According to M06-SX, orthorhombic SrCaSc4O8 (Amm2, #38) (in the unit cell of SrCaY4O8) has a computed minimum direct band gap of 5.209 eV. At the evGW0@r2SCAN level, Na2MnSiSe4 (P-4) (+1% biaxial strain in the (100) plane) shows a computed minimum direct band gap of 3.354 eV. At the r²SCAN level, Ca3SnGe5P6 (Cm) shows a density of states within about 0.4 eV of the Fermi energy of 0.095 states/eV per atom. According to PBEsol0, rhombohedral PbGe3Te4 (R3m, #160) (at a pressure of 2 GPa) has a threshold energy for strong absorption (10 per micrometer) of 1.877 eV, a reflectivity at 589 nm of 55.94 %, an index of refraction n for 589 nm light of 6.636, an imaginary part of the refractive index at 589 nm of 1.394, an index of refraction n for 193 nm light of 1.180 and an imaginary part of the refractive index at 193 nm of 2.102. At the HSE level, Sr2Au6In (Fm-3m) shows a computed band gap of 0.00 eV. At the r²SCAN level, hexagonal Ti6RuTeSe (P-6, #174) shows a density of states within about 0.4 eV of the Fermi energy of 0.877 states/eV per atom. According to GGA-PBEsol, NiAs-type BaO (in the unit cell of RaO) has a directionally averaged hole effective mass (harmonic mean) of 0.829 mₑ and a median of the energy distribution of optical transitions of 6.778 eV. At the GGA-PBEsol level, orthorhombic Zr3Fe2Cu (Cmmm, #65) (+1% isotropic strain within the (001) plane) shows a density of states within about 0.2 eV of the Fermi energy of 0.691 states/eV per atom, a strain energy of 2.405 meV atom⁻¹ and a half-trace of the in-plane stress tensor (compression negative) of 2.594 GPa. According to HSE, trigonal ZrMoSnS6 (P3m1, #156) has a density of states within about 0.2 eV of the Fermi energy of 0.116 states/eV per atom. At the GGA-PBEsol level, Ga7P2As2Sb3 (R3m) shows an atomic volume of 24.4 A^3/atom. Experimentally, unstrained MoGe2 (phase not stated) has a band gap of 0 eV (metallic, no gap). At the HSE level, β-MoGe2 (under biaxial strain of +2.4% in the (100) plane, other dimensions fixed) shows a computed band gap of 0.00 eV. According to r²SCAN, rhombohedral Mn2NiMoO6 (R3, #146) (at a pressure of 2 GPa) (remark: doubtful) has a volume strain ε_V of -1.035 %. According to HSE, tetragonal La2Ni4CuSi3 (P-4m2, #115) has a density of states within about 0.2 eV of the Fermi energy of 0.446 states/eV per atom. According to GGA-PBEsol, cubic Sn2MnReO6 (Fm-3m, #225) (in the unit cell of Pb2MnReO6) (remark: doubtful) has a mean nearest-neighbour (NN) spacing of 2.122 Å and a Sn-site bond length averaged over the 12 nearest neighbours of 2.783 Å. According to GW (G0W0@r2SCAN), monoclinic C4H10F4PbS2 (P21/c, #14) has a computed band gap of 5.14 eV. According to EAM (force field), orthorhombic FePdNi (Imm2, #44) (remark: without LO-TO splitting) has a maximum zone-center phonon frequency (no LO-TO splitting) of 238 cm^-1.